Calculated properties

[DFT (r2SCAN)] Sn₅Ge₇ [C2], (010) in-plane biaxial strain of -1.5% (remark: doubtful: the gap is so narrow that the bands may be crossed or inverted): computed smallest direct gap = 0.396 eV
[DFT (PBE)] YSc2N3 [P-3m1]: bulk modulus = 181 GPa
[PBE+D3(BJ)] W₂ZrS₆ [P3m1], (0001) in-plane biaxial strain of -1.5%: volume = 18 Å³/atom
[DFT (PBEsol)] ScZn₂ [I4/mmm]: elastic constant C13 = 71.34 GPa, elastic constant C33 = 125.7 GPa, elastic constant C44 = 72.89 GPa, Poisson's ratio (Hill average) = 0.267, longitudinal speed of sound in a polycrystal = 4.990 km/s, transverse speed of sound in a polycrystal = 2.812 km/s
[DFT (PBEsol)] scandium sesquitelluride (Sc₂Te₃) [C2/c], ε_biax = +3% in the (001) plane, all other strains zero (remark: without LO-TO splitting): highest zone-center phonon = 211 cm-1
[DFT (PBEsol)] ordered Ta₀.₄Nb₀.₆As [C2/m], under 3 GPa: density of states within about 0.2 eV of the Fermi level = 0.594 states/eV per atom
[DFT (PBE)] VFe2Al [Fm-3m] (remark: doubtful): density of states within about 0.2 eV of the Fermi level = 0.087 states/eV per atom
[rigid-ion Morse (force field)] SnGeSi2O8 [P3m1]: lowest optical phonon at the zone centre (negative if imaginary) = -190.6 cm⁻¹
[PET-OMat-S (machine-learned potential)] Ge3Si3P8 [P-6]: volume = 23 Å³/atom
[PET-OMat-S (machine-learned potential)] HfZr3C3N [R3m], +0.8% biaxial strain in the (11-20) plane: volume = 13 Å³/atom
[DFT (LDA)] Ga₂BAs₃ [Imm2], (010) in-plane biaxial strain of -3%: volume = 18 Å³/atom
[PBE+D3(BJ)] ordered AgGaSe₁.₅Te₀.₅ [P3m1]: density = 5.502 g/cm³, mean distance to the nearest neighbour = 2.500 Å, lattice constant a = 4.273 Å, lattice constant c = 13.74 Å, mean distance from the Ag site to its 4 nearest neighbours = 2.588 Å
[r2SCAN+SOC] TaSi3C4 [P3m1] (remark: doubtful: it includes the strain energy of another functional's geometry): formation energy = -0.1 eV/atom
[TPSS] WIrCoNi [Pmmm]: density of states within about 0.2 eV of the Fermi level = 0.758 states/eV per atom, mean Fermi velocity = 2.530 10⁵ m/s
[HSEsol] ordered In₀.₅Ga₀.₅S, freestanding sheet (remark: doubtful): ionization potential = 7.1 eV
[PBE+U] GdPt₉Cd₂ [P4/mbm]: largest spin moment on one atom = 6.890 μB